Calculated properties

- amorphous HfO2 surface with an OH density of 6.7 nm⁻², reaction [C6H4FN]H* + Hf(NMe2)4 → [C6H4FN]Hf(NMe2)3* + HNMe2 (Hf(NMe2)4 = tetrakis(dimethylamido)hafnium) at a full inhibitor layer of FC6H4NH2 (bound by FC6H4NH2 + OH* → C6H5NF* + H2O; 3.3 per nm²), less one molecule per cell,, 1.19 nm² cell, gas at 10 Pa: transition-state theory on ωB97M-V//r²SCAN+rVV10 (remark: not checked against measurements; one patch of a glass that a learned potential made; other bonds change too; with estimated vibrations) log10 of the net rate per site in s⁻¹ at 150 °C, for this reaction in the absence of competing ones -2.8, log10 of the net rate per site in s⁻¹ at 250 °C, for this reaction in the absence of competing ones -3.3, log10 of the net rate per site in s⁻¹ at 350 °C, for this reaction in the absence of competing ones -3.7
- TiN (100), bare, reaction [C6H9]* + RuO4 → [C6H9]O2RuO2* at a full inhibitor layer of 1-hexyne (bound by BuCCH → C6H9* + ½ H2; 5.6 per nm²), less one molecule per cell,, 1.78 nm² cell, gas at 10 Pa: transition-state theory on r²SCAN+rVV10 (remark: not checked against measurements; an unconfirmed saddle; its electronic state is in doubt; other bonds change too; the adsorbed precursor is ionized, so this holds only at about one per cell; with estimated vibrations) log10 of the net rate per site in s⁻¹ at 150 °C, for this reaction in the absence of competing ones 4.3, log10 of the net rate per site in s⁻¹ at 250 °C, for this reaction in the absence of competing ones 4.3, log10 of the net rate per site in s⁻¹ at 350 °C, for this reaction in the absence of competing ones 4.2
- amorphous SiO2 surface with an OH density of 4.1 nm⁻², reaction Ru(tmm)(CO)3 → Ru(tmm)(CO)2* + CO (Ru(tmm)(CO)3 = tricarbonyl(trimethylenemethane)ruthenium) at a full inhibitor layer of 1,3-diisopropylimidazol-2-ylidene (bound by IiPr + H* → C9H17N2*; 0.7 per nm²), 1.45 nm² cell, gas at 10 Pa: transition-state theory on optB88-vdW//r²SCAN+rVV10 (remark: not checked against measurements; an unconfirmed saddle; one patch of a glass that a learned potential made; the slab has a lower form; with estimated vibrations) log10 of the net rate per site in s⁻¹ at 150 °C, for this reaction in the absence of competing ones -12.2, log10 of the net rate per site in s⁻¹ at 250 °C, for this reaction in the absence of competing ones -10.2, log10 of the net rate per site in s⁻¹ at 350 °C, for this reaction in the absence of competing ones -8.9